Calculated properties

Calculations on ScSbSTe$_2$ (R3m, rhombohedral) (with the lattice vectors of InSbSTe$_2$) with PBE+D3(BJ) yield a harmonic mean of the directional hole effective masses of 0.266 m_0, a Voigt–Reuss–Hill shear modulus of 19.27 GPa, an isotropic Young's modulus in the Voigt–Reuss–Hill (VRH) scheme of 48.56 GPa, an elastic stiffness c11 of 64.19 GPa and an elastic stiffness c12 of 26.22 GPa.
With GLLB-SC, we obtain for SrI$_2$ (Fm$\bar{3}$m, cubic) (+3% isotropic strain within the (001) plane) a harmonic mean of the directional hole effective masses of 0.683 m_0.
Calculations on AlGa$_2$PAs$_2$ (Imm2, orthorhombic) (-0.5% isotropic strain within the (001) plane) with GGA-PBE yield a harmonic mean of the directional hole effective masses of 0.167 m_0, a strain energy of 0.463 meV/atom and a mean in-plane stress σ$_∥$ (positive = tensile) of -0.583 GPa.
With GGA-PBE, we obtain for dolomite-type CaB$_2$SnO$_6$ (pressurized to 12 GPa) a harmonic mean of the directional hole effective masses of 2.434 m_0.
Calculations on PbGe$_2$SiO$_8$ (Cmm2, orthorhombic) with r²SCAN yield a harmonic mean of the directional hole effective masses of 1.513 m_0.
With GLLB-SC, we obtain for a two-dimensional (2D) nanosheet of CdI$_2$ (+2% in-plane biaxial strain) a harmonic mean of the directional hole effective masses of 0.681 m_0.
Calculations on Sn$_2$RbN$_3$O$_{12}$ (R$\bar{3}$, rhombohedral) with GGA-PBEsol yield a harmonic mean of the directional hole effective masses of 2.811 m_0.
Calculations on Mo4S3Se5 (Pm) (+0.5% uniaxial strain along [100]) with PBE+D3(BJ) yield a harmonic mean of the directional hole effective masses of 0.857 m_0, a strain energy of 0.239 meV/atom and a uniaxial tensile stress (negative in compression) of 0.927 GPa.